Computed values

DFT (r2SCAN) predicts that Ac₃LuO₄Se₂ (Cm) has a computed band-gap energy of 2.5 eV.
DFT (r2SCAN) gives HKRb₂Te (P4/mmm) a wavenumber of the lowest-lying optical phonon at the Brillouin zone centre (negative if imaginary) of 42.51 cm⁻¹, a mean electronic dielectric constant ε∞ of 3.571, a directionally averaged long-wavelength refractive index of 1.890 and an optical birefringence (extraordinary minus ordinary) of -0.012.
DFT (r2SCAN) predicts that Al₃AsGaN₃ (Pm) has a N(E) within ~0.2 eV of EF of 0.045 states/eV per atom.
hybrid DFT (HSE06) predicts that BaHgP₂Sr (Cmc2₁) (remark: doubtful: it includes the strain energy of another functional's geometry) has an E_f of -1.0 eV per atom.
DFT (LDA) gives AgGa₂SnSr (Imm2) an E_f of -0.4 eV per atom.
DFT-PBEsol predicts that B₄LuSc (Pmmm) has a N(E) within ~0.4 eV of EF of 0.292 states/eV per atom and an energy of mixing ΔE_mix (reference states: ScB₂ and LuB₂, both in space group P6/mmm) of 7.757 meV per atom.
DFT (r2SCAN) gives CsF₆GaRb₂ (P-1) an isotropic aggregate VS of 1.312 km s⁻¹ and a Debye temperature from elastic constants of 164.5 K.
GFN1-xTB (tight binding) predicts that rock-salt InN (Fm-3m) (-0.5% strain applied along the [111] axis) has a wavenumber of the lowest-lying optical phonon at the Brillouin zone centre (negative if imaginary) of 256.7 cm⁻¹.
N12-SX gives half-Heusler GePtTi ((110) in-plane biaxial strain of +1.5%) a computed band-gap energy of 1.6 eV.
DFT (r2SCAN) gives MoTe₄V (P-6m2) (ε = -4.5% along [1-100], all other strain components zero) a magnetization M of 0.2 Bohr magnetons per atom.
DFT (r2SCAN) gives CaNi2InZn2 (P-3m1) (on the lattice of CaNi2AgZn2) (remark: without LO-TO splitting) an ω_max(Γ) of 224 cm⁻¹.
hybrid DFT (HSE06) predicts that GaIn₄P₂Sb₃ (R3m) ((0001) in-plane biaxial strain of -2%) has a computed band-gap energy of 0.0 eV.
DFT (r2SCAN) gives NiO₂Sb (C222₁) (+3% strain applied along the [100] axis) a magnetization M of 0.3 Bohr magnetons per atom.
AFQMC gives BSi2P (I-42d) an E_coh of 4.946 eV per atom.
mBEEF gives BaHMgP (P3m1) an E_f of -0.9 eV per atom.
r2SCAN+D3(BJ) predicts that Bi₄SSeTe₄ (Pm) has a hole conductivity effective mass (directional harmonic mean) of 0.399 mₑ.